At the DFT-PBEsol level, rhombohedral Sc2InYN4 (R3m, No. 160) shows a static dielectric constant of 50.
According to rVV10, trigonal Hf2SSe2Te (P3m1, No. 156) (ε_[11-20] = +0.75%, uniaxial) has a calculated band gap of 0.0 eV.
According to DFT (LDA), rhombohedral SnSiO3 (R-3, No. 148) has an electron band mass of 0.84 m_0.
According to DFT-HSE06, Mo2SiP (Pmn21) has an average volume per atom of 14 Å³/atom.
According to PET-MAD-S 1.6 (machine-learned potential), cubic Cs2RbAsF6 (Fm-3m, No. 225) (ε_[110] = +1.6%, uniaxial) (remark: without LO-TO splitting) has a maximum zone-center phonon frequency (no LO-TO splitting) of 457 1/cm.
According to DFT-PBEsol, Ba2RuTlO6 (Fm-3m) (on the lattice of Ba2RuAlO6) (remark: without LO-TO splitting) has a maximum zone-center phonon frequency (no LO-TO splitting) of 957 1/cm.
According to CHGNet 0.3.0+D3(BJ) (machine-learned potential), γ-TaNO ((001)-plane biaxial strain: -1.6%) has an E_strain of 7.635 meV atom⁻¹ and an average in-plane stress (tensile positive) of -5.815 GPa.
At the PET-OMat-S (machine-learned potential) level, orthorhombic Cd2PbZnSTe3 (Amm2, No. 38) (same cell size and shape as Cd2HgZnSTe3) (remark: without LO-TO splitting) shows a maximum zone-center phonon frequency (no LO-TO splitting) of 234 1/cm.
At the HSE12s level, tetragonal NaMgAsO4 (I-4, No. 82) shows a calculated lowest direct band-gap energy E_dir of 6.329 eV.
At the DFT-PBEsol level, PtPdAgIn (Pmmm) shows a calculated band gap of 0.0 eV.
At the PET-OMAD-S (machine-learned potential) level, hexagonal Mo4GeC2Sb (P-6m2, No. 187) (remark: without LO-TO splitting) shows a maximum zone-center phonon frequency (no LO-TO splitting) of 618 1/cm.
At the rVV10 level, hexagonal Hf4ZnGaN2 (P-6m2, No. 187) shows an average volume per atom of 16 Å³/atom.